Computed values

With DD-PBE0 on HSE06 geometries, we obtain for a chlorine–hydrogen defect pair (Cl_O–H_i) in m-ZrO2 (charge -1, spin 1/2, on the O site with 3 Zr at a mean 2.09 Å, about C1 symmetry, nucleus: Zr with 6 O at 2.04 to 2.38 Å, 1 H at 2.11 Å and 1 Cl at 2.73 Å, 3.56 Å from the atom with the most spin) (remark: not checked against measurements) an e²qQ/h (⁹¹Zr) of -38.9 MHz.
Calculations on a phosphorus–vacancy defect pair (PSi–VO) in zircon (ZrSiO4) (charge 0, spin 1/2, about Cs symmetry, nucleus: Zr with 7 O at 2.12 to 2.28 Å, 3.67 Å from the atom with the most spin) with DD-PBE0 on HSE06 geometries (remark: not checked against measurements) yield an e²qQ/h (⁹¹Zr) of -48.8 MHz.
With HSE06, we obtain for a lanthanum–hydrogen defect pair (La_Zr–H_i) in ordered Hf0.5Zr0.5O2 (space group Pc) (polar orthorhombic phase, Hf and Zr in alternate (001) planes, charge -1, spin 1/2, about C1 symmetry, nucleus: Zr with 7 O at 2.08 to 2.21 Å, 3.29 Å from the atom with the most spin) (remark: not checked against measurements; this charge is never the stable one; the sign means little, as η is near 1) an e²qQ/h (⁹¹Zr) of -11.2 MHz and an asymmetry of the EFG tensor of 0.90.